Simulation summary

| Crystal | Symmetry | System | observed | Theory | Remark | Highest zone-center phonon frequency [cm-1] |
|---|---|---|---|---|---|---|
| perovskite potassium trifluorozincate | - | -1.5% (001) biaxial strain | unstrained KZnF3 (cubic perovskite, Pm-3m): highest zone-centre phonon = 440 cm⁻¹ (highest of three infrared-active f1u modes, infrared absorption) | PBEsol | without LO-TO splitting | 465 |
| Mg2ScSn | P4/mmm, tetragonal | biaxially strained by +2.4% in the (001) plane, cell otherwise fixed | - | SG4 | without LO-TO splitting | 259 |
| InGa3TlSb5 | R3m, rhombohedral | - | - | PET-OMat-S (machine-learned potential) | without LO-TO splitting | 201 |
| Ge3CO8 | C2, monoclinic | - | - | r2SCAN | without LO-TO splitting | 1070 |
| Mg3NSb | Pm-3m | at 6 GPa | - | PBEsol | without LO-TO splitting | 517 |
| Ti2SiGe | Pmmm, orthorhombic | - | - | r2SCAN | without LO-TO splitting | 370 |
| WPt2Cu | P4/mmm | - | - | PET-OMAD-S (machine-learned potential) | without LO-TO splitting | 211 |
| Mg5Y | Cmmm, orthorhombic | strained +1.2% in shear between [001] and [100] | - | HSE06 | without LO-TO splitting | 236 |